Compound; Case; Theory; Remark; CTL (+4/+3) relative to the m-HfO2 VBM [eV]
an O vacancy with added 2 H near the interface of monoclinic HfO2(001) on amorphous SiO2; 0.7 Å into the monoclinic HfO2 from interface 1; TASK; "one site in one model; a metastable level in HSE06; the passivant doesn't stay bonded at the defect; a nearby site is lower; a lower state of another sort isn't counted; its depth differs with its charge; the same calculation in HSE06 missed its lab check"; 2.90